Computed values

neutral I atom interacting with a neutral Bi atom in vacuum, ΔE = E_pair − ΣE_atom, lowest electronic state identified / scalar-relativistic PBE0 (remark: not checked against measurements) / pair potential V(r) at r = 0.4 Å: 9317.8 eV / pair potential V(r) at r = 0.45 Å: 6566.6 eV / pair potential V(r) at r = 0.5 Å: 4790.3 eV / pair potential V(r) at r = 0.6 Å: 2697.1 eV / pair potential V(r) at r = 0.7 Å: 1579.9 eV / pair potential V(r) at r = 0.8 Å: 973.3 eV
amorphous InGaZnO4 (cooled at 3 K/ps), O atom (bonded to 2 Ga and 2 Zn; 3.62 Å from the defect) at interstitial H (charge +1; as a hydroxyl; nearest metals Zn at 2.4 Å, In at 2.7 Å, Zn at 2.9 Å, Ga at 3.0 Å and Zn at 3.0 Å) / LAK on r²SCAN geometries (remark: such values missed their lab check; a learned potential made the glass; includes a lasting rearrangement of the glass) / C_Q(¹⁷O): 4.56 MHz
gas-phase reaction Hf(NHEt)(NMe2)3 → Hf(NMe2)3 + NHEt / a collision-limit estimate on ωB97M-V//PBE0-D3(BJ) (remark: not checked against measurements) / upper-bound log10 k(p→∞) at 200 °C, with k in s⁻¹: -27.0 / upper-bound log10 k(p→∞) at 300 °C, with k in s⁻¹: -18.9 / upper-bound log10 k(p→∞) at 400 °C, with k in s⁻¹: -13.2
the reaction SiHCl* → SiH* + Cl* on W(110) / optB88-vdW//rev-vdW-DF2 (remark: the same calculation in rev-vdW-DF2 missed its lab check) / ETS − EIS, with the adsorbed reactant as initial state: 0.45 eV